Simulation summary

| Formula | Space group | Method | Remark | Enthalpy of formation [eV per atom] |
|---|---|---|---|---|
| ordered W<sub>0.5</sub>Mo<sub>0.5</sub>S<sub>1.5</sub>Te<sub>0.5</sub> | P3m1, no. 156 | r2SCAN+rVV10 | - | -0.73 |
| Ag3 Ni2 | R-3m, no. 166 | TM | doubtful: it includes the strain energy of another functional's geometry | 0.25 |